DFT results

DFT (PBEsol) run on ordered Hg₀.₅Zn₀.₅Te in R-3m, at the lattice parameters of CdZnTe₂ finished: density of electronic states g(E) within roughly 0.2 eV on either side of the Fermi level = 0.572 states/eV per atom, average band velocity magnitude at EF = 6.649 10⁵ m/s
DFT (PBEsol) run on RhSn in P213, -0.5% uniaxial strain along [110] (remark: doubtful) finished: density of electronic states g(E) within roughly 0.2 eV on either side of the Fermi level = 0.246 states/eV per atom